Calculated properties

| Compound | Symmetry | System | Method | Remark | Result |
|---|---|---|---|---|---|
| α-cristobalite SiO2(101) with a single-silanol density of 4.9 nm⁻² | - | band of the symmetric C-H stretch of CH3 bonded to N (3 modes per cell) at the reacting site after the step O-H* + Hf(NEtMe)4 → O-Hf(NEtMe)3* + HNEtMe, slab model with a cell area of 1.6 nm² | r2SCAN+rVV10 | not checked against measurements; the product may have lower forms | absolute IR intensity A per cell (E-field perpendicular to the surface) 110 km/mol |
| monoclinic (P21/c) ZrO2 with Mg on 3.12% of the cation sites and compensating vacancies on 1.56% of the O sites | - | clamped to the polar phase's (001) plane at -3% biaxial strain, in its own lowest orientation, one quasi-random Zr31MgO63 cell | r2SCAN+rVV10 | - | ⟨Z*⟩ of Mg 2.27 e; ⟨Z*⟩ of Zr 5.28 e; ⟨Z*⟩ of O -2.63 e |
| BCl3 adsorbed at the bare (111) facet of Cu2O | - | not dissociated, surface concentration 0.81E14 cm-2 | r2SCAN+rVV10 | the surface is metastable, as it has a lower form | deformation energy of the substrate 1.23 eV; adsorbate distortion energy 2.25 eV; E_int between the deformed adsorbate and surface -6.10 eV; non-local dispersion part of the adsorption energy -0.36 eV; ΔZPVE upon adsorption 0.03 eV; highest harmonic wavenumber of the adsorbate 1060 cm⁻¹ |
| reaction Bi(SH)2(g) + e⁻ → Bi(SH)⁻(g) + SH(g) | - | - | r2SCAN-D4//ωB97X-D3(BJ) | not checked against measurements | thermochemical threshold Eth(0 K) 0.63 eV |
| Ru(cymene)(chd) adsorbed on Ru(0001) precovered with 3.8 NH per nm² | - | 1.59 nm² cell, chd: 1,3-cyclohexadiene, cymene: p-cymene | rev-vdW-DF2 | this method missed its lab check on clean surfaces | binding energy to the surface (negative if bound) -1.08 eV |
| aqueous conversion of [RuO2F2(OH)]⁻ (trigonal bipyramidal, triplet) to [RuO2F2(OH)]⁻ (trigonal bipyramidal, singlet) | - | - | PBE0-D3(BJ)/SMD//B3LYP-D4 with no outer waters | not checked against measurements | standard Gibbs energy change at 25 °C 13.2 kJ/mol |
| a free-standing (0001) film of 6 cation layers cut from wurtzite (P63mc) AlN | - | 2×2 cell, with 2 × (Cl⁻ added on the positive face and H⁺ added on the negative face) per 33 Å² cell | HSE06 on r2SCAN+rVV10 geometries | not checked against measurements; sensitive to the arrangement of H | E_vac(P+ face) − E_vac(P− face) -1.10 eV |
| gas-phase reaction SnH2 → Sn + H2 | - | - | r2SCAN-D4//ωB97M-V | not checked against measurements; the products need a change of spin | one-step activation enthalpy at 298 K 110.0 kJ/mol |
| parallel bilayer of BN in Ab Ab stacking | - | out-of-plane pressure of 4 GPa, stacking labeled bottom to top, anions in uppercase | r2SCAN+rVV10 | not checked against measurements | energy (enthalpy) relative to Ab Bc stacking 63.05 meV per unit cell; interlayer separation measured between the facing planes of atoms 3.293 angstrom |
| reaction Cu(hfac)2* → Cu(hfac)* + hfac* on Al-terminated θ-CuAl2(001) precovered with 2.7 C2H5 per nm² | - | 1.83 nm² cell, hfac: hexafluoroacetylacetonate | optB88-vdW//rev-vdW-DF2 | the same calculation in rev-vdW-DF2 missed its lab check on clean surfaces' barriers; the surface itself rearranges; DFT didn't follow the whole path; it binds differently on the clean surface | change in transition-state energy from the clean surface, with both energies relative to the gas 0.23 eV |
| reaction RhO(MeCp)* → RhO* + (MeCp)* on Rh(211) | - | - | rev-vdW-DF2 | - | Rh-C bond length in the transition state (breaking bond) 2.15 angstrom; imaginary frequency of the transition state (magnitude, rigid slab) 119 cm⁻¹; net atomic Bader charges summed over the adsorbate in the transition state -0.76 e; ZPE(TS) − ZPE(reactant state) -0.09 eV |
| short-circuited Pd(111)/wurtzite AlN(0001)/Pd(111) capacitor | - | single-domain film of 8 cation layers, abrupt interfaces, fcc-Pd coherently strained to the film | LDA on r2SCAN+rVV10 geometries | not checked against measurements | normal component of the electric field within the film (negative if directed against the polarisation) -2.2 MV/cm |
| reaction CuCl* + Al* → AlCl* + Cu* on Cu(111) | - | - | optB88-vdW//rev-vdW-DF2 | this method puts whole depositions too far uphill | reaction energy at infinite separation of the adsorbed species -0.83 eV |
| interstitial O in loosely packed, low-density amorphous InGaZnO4 (5.53 g/cm³) | - | at a site where it rests at charge 0 as a peroxide ion, with O bonded to Ga at 1.86 Å, and O bonded to Zn at 2.12 Å, Zn at 2.14 Å, In at 2.22 Å | r2SCAN | a learned potential made the glass; not checked against measurements, and a related check on crystals missed; a single hole may be bound too weakly; one site in one model | effective correlation energy U -0.53 eV |
| the gas-phase reaction TaHCl4 → TaCl3 + HCl | - | - | transition-state theory on r2SCAN-D4//PBE0-D3(BJ) | not checked against measurements; the saddle lies below the separated products; a ground state's spin is unsure; the program warned about an electronic state | log10(k∞/s⁻¹) at 200 °C -13.0; log10(k∞/s⁻¹) at 300 °C -8.3; log10(k∞/s⁻¹) at 400 °C -5.0 |
| cyclo[C(CH)CHCHCHCH]* + * → cyclo[C(C)CHCHCHCH]* + H* over Ir(111) | - | - | rev-vdW-DF2 | - | C-H bond length in the transition state (breaking bond) 1.49 angstrom; imaginary frequency of the transition state (magnitude, rigid slab) 860 cm⁻¹; net atomic Bader charges summed over the adsorbate in the transition state -0.39 e; ZPE(TS) − ZPE(reactant state) -0.15 eV |
| the gas-phase addition RuO4 + HCHO → RuO2(HCOO)(OH) | - | - | ωB97X-D3(BJ) | spin-contaminated | entropy of activation at 298 K and 1 bar (singlet pathway, from separated reactants) -127.2 J/(mol K); vibrational zero-point component of Δ‡H on the singlet PES referenced to the separated reactants -7.9 kJ/mol |
| Si(111), with one H on each top Si atom | - | etch step (*Si)SiH2(OH) + H(g) → *Si• + SiH3(OH)(g) (H• breaking the last Si-Si back bond), 1.15 nm² cell | HSE06-D3(BJ)//r2SCAN+rVV10 | this method missed its lab check on barriers; a state may be no true minimum; no saddle was found; semilocal DFT tends to lower or remove radicals' barriers | overall activation energy (maximum energy rise from any state to any later state, desorption included) 0.32 eV |
| gas-phase reaction [CdEt2]2 → 2 CdEt2 | - | - | CCSD(T)//PBE0-D3(BJ) | not checked against measurements; the dimer is a loose pair | 298 K dissociation enthalpy 33.3 kJ/mol |
| bare W(110) | - | reaction PhSH → SPh* + H* (by S-H scission; PhSH = benzenethiol), 1.13 nm² cell, gas at 10 Pa | transition-state theory on r2SCAN+rVV10 | this method missed its lab check on sticking probabilities; an upper limit; no saddle was found | log10 of the reaction probability per surface collision at 250 °C 0.0 |
| encounter complex in the gas-phase protolytic reaction of RhCl3 with N2H4 yielding Rh(NH2NH)Cl2 and HCl | - | spin singlet | PBE0-D3(BJ)//ωB97X-D3(BJ) | not checked against measurements; a ground state's spin is unsure | H_rel (298 K, separated reactants as zero) -189.4 kJ/mol |
| RhSi | P213 | - | r2SCAN | not checked against measurements | area-normalised bulk conductance in the ballistic limit ([10-1] direction, 300 K) 0.0981 ×10¹⁵ S/m² |
| gas-phase reaction AlH2F → AlF + H2 | - | - | rev-vdW-DF2//ωB97M-V | the same calculation in ωB97M-V missed its lab check on main-group barriers | ΔH‡(298 K), single step 306.3 kJ/mol |
| fcc Cu(111) / AlAu2-terminated P21/m AuAl(101) junction | - | stack order bottom → top, 11:2 coincidence-lattice match, strained by at most 2.1%, twist angle 7° between consecutive crystals' close-packed rows | PBEsol + Landauer transport | the same calculation in r2SCAN missed its lab check on sharp joins of pure metals; an idealized interface | RA product 0.904 fΩ m²; mean electron reflectivity seen from the lower Cu 59.2 %; mean backscattering probability for electrons from the upper AuAl 23.1 %; G/A (Landauer) 0.4553 ×10¹⁵ S/m² |